Calculations on monoclinic AcPSe3 (space group No. 11) with r2SCANh yield a low-frequency dielectric constant of 15.4.

With r2SCAN+rVV10, we obtain for cubic C3Sc4 (space group No. 220) a mass per unit volume of 3.87 g/cm3, a ΔE vs. competing phases of -57 meV/atom and an energy of cohesion of 6.37 eV per atom.